Calculated properties

Formula	Space group	Functional	Formation energy from the elements [eV per atom]
Al2Sn2Se3S	Fmm2	DFT (LDA)	-0.65